Calculated properties

cubic CaZrF6 [Fm-3m] by DFT-r2SCAN → computed band gap 7.70 eV
tetragonal GaMoO$_4$F(100) surface [P4/nmm], 16.9 Å thick by SCAN+rVV10 (remark: doubtful: it includes the strain energy of another functional's geometry) → surface energy 0.65 J/m2
rhombohedral ordered PbS$_{0.5}$Te$_{0.5}$ [R$\bar{3}$m], Pb$_{\mathrm{S}}^{×}$ center, simulation box of 32 atoms by DFT (LDA) → computed gap between filled and empty levels 0.000 eV
TaCo3 [I4/mmm], Mo substituting for Ta, 20% Mo by DFT-HSE06 → density of states within about 0.4 eV of the Fermi level 0.387 states/eV per atom, spin polarisation near the Fermi level -29.20 %, net spin moment of the cell 17.89 μB, largest spin moment on one atom 1.787 μB
RhGe4 [P3121], (10-10) surface, 3.6 Å film by DFT-r2SCAN → surface energy 0.98 J/m2
monoclinic Na$_2$Li$_3$RuO$_4$ [C2] by DFT-PBEsol → formation energy -1.46 eV/atom
monoclinic SnPb$_4$HgSe$_6$ [C2] by DFT-r2SCAN → formation energy -0.53 eV/atom
trigonal MnS$_2$O$_6$F$_2$ [P$\bar{3}$], Cu$_{\mathrm{i}}^{×}$ center, relative to the pure elements, supercell of 33 atoms by optB88-vdW (remark: doubtful: it includes the strain energy of another functional's geometry) → formation energy 1.67 eV
Ga2AsBi [I-42d] by PBEsol+D3(BJ) → formation energy -0.07 eV/atom
EuCd2Sb2 [P-3m1], (10-11) surface, 10.7 Å film by PBEsol+SOC → density of states within about 0.2 eV of the Fermi level 0.903 states/eV per atom, largest spin moment on one atom 6.592 μB, largest orbital moment on one atom, in size 0.224 μB
Zr6RuBi2 [P31m], neutral Bi vacancy, 27-atom cell, from the pure elements by r²SCAN+SOC → formation energy 3.48 eV
stannite Cu$_2$HgGeS$_4$(100) surface [I$\bar{4}$2m], 5.5 Å thick by DFT-PBEsol → electron affinity 4.74 eV
tetragonal AuCu$_2$Zn(100) surface [I4/mmm], 7.5 Å thick by DFT-r2SCAN → surface energy 1.37 J/m2
rhombohedral In$_3$Te$_4$ [R$\bar{3}$m], Co$_{\mathrm{In}}$ center (site 1 of 2), sublattice concentration 1/12 by rVV10 → density of states within about 0.4 eV of the Fermi level 0.394 states/eV per atom
Ta2W2MoRu5 [P2/m], neutral Mo-on-Ru antisite (next to 6 Ru, 4 Ta and 4 W), 30-atom cell, from the pure elements by MACE-MPA-0 (machine-learned potential) → formation energy 0.61 eV
Mo2WVSe5Te3 [Pm] by LAK (remark: doubtful: it includes the strain energy of another functional's geometry) → formation energy -0.42 eV/atom